Within r2SCAN+rVV10 with HSE06 band edges, the HfS3(001) [P21/m]/GeSb2Te4(0001) [R-3m] interface (remark: this method missed its lab check) is found to have a conduction offset (film less substrate) of -0.27 eV.

PdMgBa2 [R3m] was studied in r2SCAN+rVV10, where its plasma frequency equals 2.18 eV, its rms Fermi velocity equals 4.23 ×10⁵ m/s, its resistivity times mean free path equals 46.4 ×10⁻¹⁶ Ω m², its lowest plasma frequency equals 1.21 eV, its highest plasma frequency equals 2.53 eV and its resistivity times mean free path along best axis equals 35.9 ×10⁻¹⁶ Ω m².

Within r²SCAN, IrHg2F8 [C2/m] is found to have a mean Bader basin volume (Hg) of 17.2 Å³, a mean Bader basin volume (Ir) of 12.3 Å³ and a mean Bader basin volume (F) of 13.6 Å³.

Within GW (G0W0@r2SCAN), Cu2HgSiTeS3 [Cm] is found to have a calculated band gap of 1.19 eV.